First-principles data

The Lu_Cd defect in wurtzite CdSe (1 in 18) was studied in DFT (PBEsol), where its ΔE_sub equals -1.40 eV.